Crystal, Space group, Case, Method, Remark, Result, experimental value
LaMoO4Cl, Pc, "(100) surface, on: cation", r2SCAN meta-GGA, -, adsorption energy for NH3 bound to a cationic metal or metalloid centre -1.13 eV, -
Na6Li16Au7, Fm-3m, -, r2SCAN meta-GGA, -, calculated Eg 0.00 eV, -
AuReN2, R-3m, -, r2SCAN meta-GGA, -, ΔHf 0.24 eV atom⁻¹, -
Nb4CuC3Bi, "P3m1, trigonal", -, r2SCAN meta-GGA, -, shear modulus G 52 GPa; elastic modulus 141 GPa, -
scandium chromite, "R3c, rhombohedral", "ion: O, by: vacancy, directions: 1", "HSE06 (on a learned potential's structures, which DFT didn't relax again where its forces were small, with any size correction from that potential's own relaxations, and in HSE06's lattice)", here with no correction for the supercell's size, HSE06 hybrid-functional diffusion barrier of oxygen vacancies along the easiest route 1.00 eV, -
TiGeSi, "Fdd2, orthorhombic", (111) facet, r2SCAN meta-GGA, -, surface energy σ 1.53 J m-2, -
enargite-type Cu3SbS4, -, -, HSE06 hybrid DFT, -, calculated minimum vertical gap between the valence and conduction bands 0.48 eV; calculated band-gap energy (incl. SOC) 0.48 eV, "Cu3SbS4 (famatinite, I-42m): band gap = 0.74 eV (298 K)"
ordered GaSb0.1P0.9, "Cm, monoclinic", -, r2SCAN+rVV10, -, ΔHf -0.45 eV atom⁻¹, -
BaScO2, "P4/nmm, tetragonal", -, r2SCAN meta-GGA, the magnetic order is undecided, magnetic moment 0.21 μB per atom, -
Ni34Zn12N11, Cmmm, "(010) surface, no spin", r2SCAN meta-GGA, -, surface energy σ 1.51 J m-2, -
Sr15Co2Sc2Ti6O35, "P1, triclinic", -, HSE06 hybrid DFT, -, calculated Eg 1.15 eV, -
Nd12ScMg45, R3m, -, r2SCAN meta-GGA, -, shear modulus G 21 GPa; elastic modulus 54 GPa, -
Mg5Ag9, "P4/mmm, tetragonal", -, r2SCAN meta-GGA, -, crystallographic density Dx 7.31 g/cm^3; decomposition energy (negative if stable) 15 meV per atom; cohesion energy 2.61 eV atom⁻¹; density of states at the Fermi energy 0.30 per eV per atom, -
Rb2Zn3S4, Ibam, -, r2SCAN+rVV10, -, bulk modulus K 36 GPa, -
ReAlSi, I4mm, -, DFT (PBEsol), -, crystallographic density Dx 9.94 g/cm^3; decomposition energy (negative if stable) 11 meV per atom, -
fluorite-type copper dialuminide, -, -, r2SCAN meta-GGA, -, "net transport spin polarization along the majority-spin direction 0.00 %; minimum plasma frequency over all directions 8.20 eV; highest Drude plasma frequency along any direction 8.20 eV; product of bulk resistivity and electron mean free path 9.2 10⁻¹⁶ Ω m²; minimum ρλ over the transport axes 9.2 10⁻¹⁶ Ω m²; resistivity × electron MFP, worst axis 9.2 10⁻¹⁶ Ω m²", -
EuBi11O11(SO3)6F, "P1, triclinic", -, r2SCAN meta-GGA, -, crystallographic density Dx 7.53 g/cm^3; decomposition energy (negative if stable) 106 meV per atom; cohesion energy 4.12 eV atom⁻¹, -
SrLaAlHfO6, "R3, rhombohedral", -, HSE06 hybrid DFT, -, calculated minimum vertical gap between the valence and conduction bands 6.24 eV; calculated band-gap energy (incl. SOC) 6.08 eV, -
Ti2BP, "P6_3/mmc, hexagonal", (10-12) facet, r2SCAN meta-GGA, -, work function φ 4.25 eV, -
orthorhombic perovskite erbium orthoaluminate, -, H interstitial defect, "r2SCAN, against HSE06's band edges", 4f levels left out, "donor depth below Ec 3.06 eV; EA − EV 4.70 eV; deepest defect transition level, from the nearer of the VBM and CBM 3.06 eV; H⁺ interstitial formation energy at the top of the valence band (chemical potential from H2 gas) -1.19 eV", -
Sn7GeW8O33, "P1, triclinic", -, r2SCAN+U, -, magnetic moment 0.00 μB per atom, -
CsIrPtSiAs, Imm2, -, DFT (PBEsol), -, magnetic moment 0.00 μB per atom, -
HfGe8Si3Se24, P1, -, G0W0 with spin-orbit coupling, -, calculated Eg 2.49 eV, -
Bi2MgO4, "P2_1/c, monoclinic", -, HSE06 hybrid DFT, -, calculated minimum vertical gap between the valence and conduction bands 3.66 eV, -
RbHf7N8, "R-3m, rhombohedral", -, r2SCAN meta-GGA, -, relative area of the most exposed facet family in the Wulff construction 79 %; Wulff shape elongation 1; sphericity (Wulff construction) 0.50, -
Co5Ge, P-62m, (11-20) surface, r2SCAN meta-GGA, -, surface energy σ 1.83 J m-2, -
Na4MgCl6, "R-3c, rhombohedral", -, r2SCAN meta-GGA, -, calculated minimum vertical gap between the valence and conduction bands 5.69 eV, -
SnS, Pnma, -, HSE06+D3, -, calculated minimum vertical gap between the valence and conduction bands 1.21 eV; calculated band-gap energy (incl. SOC) 0.91 eV; crystallographic density Dx 5.43 g/cm^3; decomposition energy (negative if stable) -101 meV per atom, "smallest direct gap = 1.3 eV (orthorhombic, approximate), band gap = 1.08 eV (300 K, optical absorption), density = 5.08 g/cm³ (orthorhombic)"
Zr7W2Ge2C8, "P6_3/mmc, hexagonal", -, DFT-LDA, -, magnetic moment 0.00 μB per atom, -
La6As2PF6, P-31m, -, r2SCAN meta-GGA, -, surface energy γ of the lowest-energy face in its most stable termination 0.52 J m-2, -
CaLa4O2N3, "R-3m, rhombohedral", (10-17) facet, r2SCAN+rVV10, -, surface energy σ 1.05 J m-2, -
CaCu2O4, "I-42d, tetragonal", -, r2SCAN meta-GGA, -, ΔHf -1.37 eV atom⁻¹, -